First-principles data

Ru$_{4}$Pt$_{3}$ intermetallic in I4/mmm, (110) surface, 3.8 Å thick by r²SCAN => work function φ 5.36 eV